Formula & Space group & Case & Method & MLFF-predicted energy of ordering for MLFF-relaxed structures not relaxed in DFT [meV/atom] \\
\hline
O₆RbTaTe & P3̄1c, trigonal & pair: Ta Te & a learned potential, in random cells that it relaxed and DFT didn't & -13 \\